At the DFT (LDA) level, Pt3Se10SnTi (P3m1, No. 156) (at 1.5 GPa) shows a cell volume per atom of 20.3 Å³ per atom.
According to DFT-PBEsol, AgCd4LaMg (P4/mmm, No. 123) has a cell volume per atom of 24.2 Å³ per atom.